Simulation summary

r2SCAN+DMFT on the frontier bands at 600 K, paramagnetic run on Ba2ZrMoO6 (P4/mmm), bands: r2scan, kelvin: 600 finished: persistent on-site moment m_loc with the frontier bands treated in DMFT = 1.9 μB